DFT results

Compound & Space group & System & Method & Remark & Result \\
\hline
CaYAu2Sn2 & P-3m1 & - & r2SCAN & - & formation energy per atom -0.80 eV atom⁻¹ \\
C2N2Te4 & P21/c & - & PET-MAD-S 1.6+D3(BJ) (machine-learned potential) & - & formation energy per atom 0.44 eV atom⁻¹ \\
Mn4Pt5Ni & P4/mmm & at 1.5 GPa & PBEsol & doubtful & V/N 13.9 Å³ per atom \\
LaIrCoO6 & P312 & at 8 GPa & PBEsol & - & theoretical band gap Eg 0.00 eV \\